First-principles data

1. Ti4Mn2Zn3C3 [C2/c]: r2SCAN per-atom electron population of the occupied Ti(3d) states 2.9, Ti 3d-band center vs. E_F (occupied states) -2.35 eV, per-atom electron population of the occupied Mn(3d) states 5.7, Mn 3d-band center vs. E_F (occupied states) -2.63 eV, per-atom electron population of the occupied Zn(3d) states 10, Zn 3d-band center vs. E_F (occupied states) -7.08 eV
2. C6H14N8O10S [#15]: r2SCAN+rVV10 electron effective mass 11.00 m_0
3. BaNiPaS3 [Cmcm]: HSE06 calculated smallest valence-to-conduction band separation at the same k-point 0.59 eV
4. Ca2CuI2O2 [#139]: r2SCAN+rVV10 E_form -1.98 eV atom⁻¹
5. lithium trichlorostannate [#161]: r2SCAN+rVV10 electron effective mass for density of states calculations 2.2 m_0, 300 K effective density of conduction-band states N_C 8.2e+19 cm⁻³, energy distance from the lowest conduction band to the next 0.51 eV, valence-band hole effective mass 6.8 m_0, valence-band density-of-states effective mass 19 m_0, VB effective density of states at room temperature 2e+21 cm⁻³
6. CoGa2Sc [#62]: r2SCAN electric field gradient (EFG) V_zz at scandium nuclei -3.15 ×10²¹ V/m², EFG asymmetry parameter η at the Sc site 0.98, Sc NQCC (absolute value) 16.8 MHz, highest nuclear quadrupole resonance frequency of scandium 3.22 MHz, electric field gradient (EFG) V_zz at cobalt nuclei 2.47 ×10²¹ V/m², EFG asymmetry parameter η at the Co site 0.15
7. Ca8Mn5O24Ti3 [#123]: r2SCAN+U in-plane electron effective mass m*_ab 0.27 m_0
8. Remeika phase Co4Gd3Sn13: r2SCAN (remark: metallic, and in good metals electrons carry most of the heat) ratio of bulk modulus to shear modulus 1.87, v_l 4.20 km/s, transverse speed of sound 2.35 km/s, average speed of sound 2.61 km/s, Debye temperature 280 K, κ_L,min 0.64 W m⁻¹ K⁻¹